Calculations on trigonal CsMn2SnBr8 (space group No. 147) with r2SCAN+U+rVV10 yield an average volume per atom of 32.5 Å³ per atom.